DFT results

compound & symmetry & case & theory & remark & result \\
\hline
trigonal ordered Cd0.25Zn0.75S & #156 & +0.75% biaxial strain in the (10-10) plane & LDA & - & strain energy 0.904 meV per atom; half-trace of the in-plane stress tensor (compression negative) 0.949 GPa \\
trigonal MnCuTe2 & #164 & +4.5% shear strain between [11-20] and [0001] & PET-OMat-S (machine-learned potential) & - & strain energy 1.690 meV per atom; tangential stress 0.558 GPa \\
orthorhombic CoNi3 & #65 & +2% biaxial strain in the (001) plane & MACE-MPA-0 (machine-learned potential) & - & strain energy 11.12 meV per atom; half-trace of the in-plane stress tensor (compression negative) 7.895 GPa \\
WVS2Te2 & - & freestanding sheet, -1.5% biaxial strain in its plane & PET-OMat-S (machine-learned potential) & - & strain energy 6.091 meV per atom; mean in-plane stress (σ_xx + σ_yy)/2 (negative in compression) -2.039 N/m \\
PbO (lead(II) oxide) & - & freestanding sheet, +2% uniaxial strain along a shortest lattice vector & rev-vdW-DF2 & - & strain energy 2.200 meV per atom \\
trigonal GaAlAsSb & #156 & +0.5% uniaxial strain along [1-100] & SevenNet-0+D3(BJ) (machine-learned potential) & - & strain energy 0.118 meV per atom; applied uniaxial stress (σ > 0 for tension) 0.293 GPa \\
monoclinic ordered Si0.5Ge0.5 & #6 & +1.6% uniaxial strain along [010], other dimensions held & GFN1-xTB (tight binding) & - & strain energy 2.406 meV per atom; applied uniaxial stress (σ > 0 for tension) 2.037 GPa \\
Sr3HfTi2O9 & P4/mmm & +2.25% shear strain between [100] and [001] & MACE-MPA-0 (machine-learned potential) & doubtful: the cells may differ in a second way, such as a distortion that only some of them made, so their differences needn't come from the stated change & strain energy 0.446 meV per atom \\
tetragonal KLaTi2O6 & #123 & +2% biaxial strain in the (001) plane & LDA & - & strain energy 10.74 meV per atom; half-trace of the in-plane stress tensor (compression negative) 7.550 GPa \\
InAlO3 & R32 & +2.25% uniaxial strain along [0001] & r²SCAN & - & strain energy 4.022 meV per atom; applied uniaxial stress (σ > 0 for tension) 5.827 GPa \\
tetragonal Ba3ZrTi2O9 & #99 & +2.25% biaxial strain in the (001) plane, other dimensions held & rigid-ion Morse (force field) & doubtful & strain energy 15.27 meV per atom; half-trace of the in-plane stress tensor (compression negative) 7.527 GPa \\
trigonal K2PtC2 & #164 & -1% biaxial strain in the (0001) plane & GGA-PBEsol & - & strain energy 0.998 meV per atom; half-trace of the in-plane stress tensor (compression negative) -0.615 GPa \\
trigonal ReW2O9 & #164 & -1% uniaxial strain along [11-20] & PET-OMat-S (machine-learned potential) & - & strain energy 1.192 meV per atom; applied uniaxial stress (σ > 0 for tension) -2.198 GPa \\
tetragonal SrRuO3 (SRO) & #140 & +1.2% biaxial strain in the (001) plane & MACE-MPA-0 (machine-learned potential) & - & strain energy 1.887 meV per atom; half-trace of the in-plane stress tensor (compression negative) 1.994 GPa \\
CaO (calcium oxide) & - & +1% biaxial strain in the (001) plane & GGA-PBE & - & strain energy 1.714 meV per atom; half-trace of the in-plane stress tensor (compression negative) 2.127 GPa \\
cubic MgCdIn4O8 & #216 & -3% uniaxial strain along [110], other dimensions held & SevenNet-0 (machine-learned potential) & - & strain energy 7.552 meV per atom; applied uniaxial stress (σ > 0 for tension) -5.914 GPa \\